{"formula": "Mo2NiRh", "sg": "Pmmn", "xc": "r²SCAN", "optical reflectivity R at 450 nm [%]": 62, "optical reflectivity R at 550 nm [%]": 62, "optical reflectivity R at 633 nm [%]": 61, "optical reflectivity R at 650 nm [%]": 61}
{"formula": "PtY4TeS2", "sg": "P2/m, no. 10", "xc": "r²SCAN", "optical reflectivity R at 450 nm [%]": 27, "optical reflectivity R at 550 nm [%]": 26, "optical reflectivity R at 633 nm [%]": 32, "optical reflectivity R at 650 nm [%]": 33}
{"formula": "W2Mo5", "sg": "C2/m", "xc": "r²SCAN", "optical reflectivity R at 450 nm [%]": 60, "optical reflectivity R at 550 nm [%]": 58, "optical reflectivity R at 633 nm [%]": 58, "optical reflectivity R at 650 nm [%]": 58}
{"formula": "NaBa3Si23", "sg": "Pm-3n", "xc": "r²SCAN", "optical reflectivity R at 450 nm [%]": 45, "optical reflectivity R at 550 nm [%]": 32, "optical reflectivity R at 633 nm [%]": 27, "optical reflectivity R at 650 nm [%]": 28}
{"formula": "Pt6PdMg5", "sg": "Immm, no. 71", "xc": "r²SCAN", "optical reflectivity R at 450 nm [%]": 57, "optical reflectivity R at 550 nm [%]": 58, "optical reflectivity R at 633 nm [%]": 60, "optical reflectivity R at 650 nm [%]": 60}
{"formula": "Ga2CrTa6", "sg": "P-62m, no. 189", "xc": "r²SCAN", "optical reflectivity R at 450 nm [%]": 51, "optical reflectivity R at 550 nm [%]": 54, "optical reflectivity R at 633 nm [%]": 56, "optical reflectivity R at 650 nm [%]": 58}
{"formula": "AuLa2N", "sg": "Pnma, no. 62", "xc": "r2SCAN+rVV10", "optical reflectivity R at 450 nm [%]": 23, "optical reflectivity R at 550 nm [%]": 26, "optical reflectivity R at 633 nm [%]": 40, "optical reflectivity R at 650 nm [%]": 42}
{"formula": "EuNi2Si2N", "sg": "I4/mmm", "xc": "r²SCAN", "optical reflectivity R at 450 nm [%]": 31, "optical reflectivity R at 550 nm [%]": 34, "optical reflectivity R at 633 nm [%]": 42, "optical reflectivity R at 650 nm [%]": 45}
{"formula": "IrRhHfY", "sg": "F-43m, no. 216", "xc": "r²SCAN", "optical reflectivity R at 450 nm [%]": 32, "optical reflectivity R at 550 nm [%]": 40, "optical reflectivity R at 633 nm [%]": 55, "optical reflectivity R at 650 nm [%]": 58}
{"formula": "Ga4Ir4Mg3", "sg": "Immm, no. 71", "xc": "r²SCAN", "optical reflectivity R at 450 nm [%]": 54, "optical reflectivity R at 550 nm [%]": 56, "optical reflectivity R at 633 nm [%]": 57, "optical reflectivity R at 650 nm [%]": 57}
{"formula": "La3Pt2Si3", "sg": "Cmcm", "xc": "r²SCAN", "optical reflectivity R at 450 nm [%]": 40, "optical reflectivity R at 550 nm [%]": 42, "optical reflectivity R at 633 nm [%]": 46, "optical reflectivity R at 650 nm [%]": 46}
{"formula": "Sc4P3", "sg": "I-43d, no. 220", "xc": "r²SCAN", "optical reflectivity R at 450 nm [%]": 38, "optical reflectivity R at 550 nm [%]": 38, "optical reflectivity R at 633 nm [%]": 37, "optical reflectivity R at 650 nm [%]": 37}
{"formula": "Sr2Mg2Au", "sg": "C2/c", "xc": "r²SCAN", "optical reflectivity R at 450 nm [%]": 59, "optical reflectivity R at 550 nm [%]": 66, "optical reflectivity R at 633 nm [%]": 64, "optical reflectivity R at 650 nm [%]": 65}
{"formula": "NiYBaO4", "sg": "I4mm, no. 107", "xc": "r2SCAN+U", "optical reflectivity R at 450 nm [%]": 11, "optical reflectivity R at 550 nm [%]": 13, "optical reflectivity R at 633 nm [%]": 10, "optical reflectivity R at 650 nm [%]": 11}
{"formula": "PdYBaTe3", "sg": "Cmcm, no. 63", "xc": "r2SCAN+rVV10", "optical reflectivity R at 450 nm [%]": 38, "optical reflectivity R at 550 nm [%]": 27, "optical reflectivity R at 633 nm [%]": 26, "optical reflectivity R at 650 nm [%]": 25}
{"formula": "ordered Mg0.8Zn0.2Rh", "sg": "P4/mmm, no. 123", "xc": "r²SCAN", "optical reflectivity R at 450 nm [%]": 50, "optical reflectivity R at 550 nm [%]": 50, "optical reflectivity R at 633 nm [%]": 53, "optical reflectivity R at 650 nm [%]": 56}
{"formula": "Pt3Y8AsTe4", "sg": "R-3m, no. 166", "xc": "r2SCAN+rVV10", "optical reflectivity R at 450 nm [%]": 36, "optical reflectivity R at 550 nm [%]": 30, "optical reflectivity R at 633 nm [%]": 21, "optical reflectivity R at 650 nm [%]": 20}
{"formula": "Ir12SrB6", "sg": "R-3m, no. 166", "xc": "r²SCAN", "optical reflectivity R at 450 nm [%]": 55, "optical reflectivity R at 550 nm [%]": 56, "optical reflectivity R at 633 nm [%]": 57, "optical reflectivity R at 650 nm [%]": 58}
{"formula": "Zr3Rh9Sn3Si2", "sg": "P-62m", "xc": "r²SCAN", "optical reflectivity R at 450 nm [%]": 48, "optical reflectivity R at 550 nm [%]": 50, "optical reflectivity R at 633 nm [%]": 51, "optical reflectivity R at 650 nm [%]": 52}
{"formula": "Ti3SiC", "sg": "Pnma, no. 62", "xc": "r²SCAN", "optical reflectivity R at 450 nm [%]": 45, "optical reflectivity R at 550 nm [%]": 46, "optical reflectivity R at 633 nm [%]": 46, "optical reflectivity R at 650 nm [%]": 47}
{"formula": "Hf2CrRh", "sg": "P4/mmm", "xc": "r²SCAN", "optical reflectivity R at 450 nm [%]": 45, "optical reflectivity R at 550 nm [%]": 47, "optical reflectivity R at 633 nm [%]": 51, "optical reflectivity R at 650 nm [%]": 52}
{"formula": "BaMnAgAs2", "sg": "I-4m2", "xc": "r²SCAN", "optical reflectivity R at 450 nm [%]": 34, "optical reflectivity R at 550 nm [%]": 34, "optical reflectivity R at 633 nm [%]": 29, "optical reflectivity R at 650 nm [%]": 28}
{"formula": "PtDySi", "sg": "Pnma, no. 62", "xc": "r²SCAN", "optical reflectivity R at 450 nm [%]": 40, "optical reflectivity R at 550 nm [%]": 45, "optical reflectivity R at 633 nm [%]": 46, "optical reflectivity R at 650 nm [%]": 46}
{"formula": "Sr2Cu4ZnSi3", "sg": "P-4m2", "xc": "r²SCAN", "optical reflectivity R at 450 nm [%]": 49, "optical reflectivity R at 550 nm [%]": 57, "optical reflectivity R at 633 nm [%]": 61, "optical reflectivity R at 650 nm [%]": 62}
{"formula": "VEuF6", "sg": "R-3, no. 148", "xc": "r2SCAN+U", "optical reflectivity R at 450 nm [%]": 5, "optical reflectivity R at 550 nm [%]": 4, "optical reflectivity R at 633 nm [%]": 4, "optical reflectivity R at 650 nm [%]": 4}
{"formula": "Ag5Sr6", "sg": "Immm, no. 71", "xc": "r²SCAN", "optical reflectivity R at 450 nm [%]": 43, "optical reflectivity R at 550 nm [%]": 44, "optical reflectivity R at 633 nm [%]": 53, "optical reflectivity R at 650 nm [%]": 54}
{"formula": "SnPdTm", "sg": "Pnma, no. 62", "xc": "r²SCAN", "optical reflectivity R at 450 nm [%]": 38, "optical reflectivity R at 550 nm [%]": 46, "optical reflectivity R at 633 nm [%]": 52, "optical reflectivity R at 650 nm [%]": 52}
{"formula": "WCr2Al", "sg": "Fm-3m", "xc": "r²SCAN", "optical reflectivity R at 450 nm [%]": 60, "optical reflectivity R at 550 nm [%]": 49, "optical reflectivity R at 633 nm [%]": 48, "optical reflectivity R at 650 nm [%]": 48}
{"formula": "Ga4Au3AgCa2", "sg": "P-4m2, no. 115", "xc": "r²SCAN", "optical reflectivity R at 450 nm [%]": 65, "optical reflectivity R at 550 nm [%]": 74, "optical reflectivity R at 633 nm [%]": 69, "optical reflectivity R at 650 nm [%]": 68}
{"formula": "PdNb2S5", "sg": "C2/m, no. 12", "xc": "r²SCAN", "optical reflectivity R at 450 nm [%]": 35, "optical reflectivity R at 550 nm [%]": 34, "optical reflectivity R at 633 nm [%]": 31, "optical reflectivity R at 650 nm [%]": 31}
{"formula": "V2FeAl", "sg": "I4/mmm", "xc": "r²SCAN", "optical reflectivity R at 450 nm [%]": 56, "optical reflectivity R at 550 nm [%]": 52, "optical reflectivity R at 633 nm [%]": 54, "optical reflectivity R at 650 nm [%]": 55}
{"formula": "La3YIn2", "sg": "Pmc21", "xc": "r²SCAN", "optical reflectivity R at 450 nm [%]": 54, "optical reflectivity R at 550 nm [%]": 58, "optical reflectivity R at 633 nm [%]": 60, "optical reflectivity R at 650 nm [%]": 60}